PBEsol gives K2FeFCl4 in P4/mmm, No. 123 (remark: not the ground state; doubtful: the gap is so narrow that the bands may be inverted) a mean electron effective mass of 2.58 m_e.
r2SCAN gives VTa3B4 in Pmm2, No. 25 a computed band gap of 0.0 eV.
GLLB-SC predicts that Zn4SeTe2S in Cm, No. 8 (uniaxially strained by -0.8% along [001]) has a mean electron effective mass of 0.13 m_e.
BEEF-vdW gives TaNbRu3 in Cmcm, No. 63 a density of states within about 0.4 eV of the Fermi level of 0.722 states/eV per atom.
LDA predicts that Mg3Y3PtCoAl in P-6 (remark: doubtful: it includes the strain energy of another functional's geometry) has a formation energy of -0.4 eV/atom.
HSE06 gives SrIn in Cmcm, No. 63 a computed band gap of 0.0 eV.
r2SCAN predicts that CsLaSn2O6 in P4/mmm, No. 123 has a formation energy of -2.3 eV/atom.
WC predicts that a two-dimensional structure of WMo2S6 (in-plane εxx = εyy = +4.5%) has a computed smallest direct gap of 0.719 eV.
EAM (force field) gives PtAuAg2 in R-3m, No. 166 (uniaxially strained by -2.4% along [0001]) a volume of 16 Å³/atom.
HSE12s gives Mg4In3Sn in P4/mmm, No. 123 (remark: doubtful) a density of states within about 0.2 eV of the Fermi level of 0.342 states/eV per atom.
SCAN gives LaCu2Ga2 in P4/nmm, No. 129 a density of states within about 0.2 eV of the Fermi level of 0.580 states/eV per atom.
EV93 gives LiBSe2 in I-42d a mean electron effective mass of 0.44 m_e.
MACE-MPA-0 (machine-learned potential) predicts that Cu2SnTe3 in Cmc21, No. 36 ((001)-plane biaxial strain: +1%) has an energy relative to the unstrained cell of 1.359 meV/atom and a mean in-plane stress, positive in tension of 0.728 GPa.
WC gives La2NBi in P4/nmm a density of states within about 0.2 eV of the Fermi level of 0.135 states/eV per atom.
r²SCAN+D3(BJ) gives SiO2 in P-3m1 a density of 3.573 g/cm³, a mean distance to the nearest neighbour of 1.787 Å, a lattice constant a of 2.673 Å, a lattice constant c of 4.512 Å and a mean distance from the O site to its 3 nearest neighbours of 1.787 Å. In experiments on SiO2 (α-tridymite), the density is 2.27 g/cm³ (298 K).
PET-OMat-S (machine-learned potential) gives Ta5Nb4 in I4/mmm, No. 139 (remark: without LO-TO splitting) a highest zone-center phonon frequency of 171 cm-1.